Calculated properties

[r2SCAN meta-GGA] LiNd2OsO6 (space group P21/c, #14): modulus of rigidity (G) = 60 GPa, elastic modulus = 156 GPa